DFT results

When an In atom (bonded to 5 O; 3.93 Å from the defect) at an O vacancy holding one H (charge -1; as H on metal; the missing O was bonded to 1 In and 2 Ga; nearest metals Ga at 1.5 Å, Zn at 1.6 Å, Zn at 2.3 Å, Ga at 2.5 Å and Ga at 3.0 Å) in amorphous form of InGaZnO4 is calculated with r2SCAN (remark: not checked against measurements; a learned potential made the glass; metals trap two of the electrons, and in HSE06 such forms are almost never as stable as charge +1; without the cell's charged background, about 0.2 eV higher per unit of positive charge; with the core hole its sign may differ), the initial-state In 1s core-level binding energy shift relative to the In average in the defect-free film is 0.08 eV and the initial-state In 1s core-level binding energy shift relative to the same atom in the defect-free structure is -0.17 eV.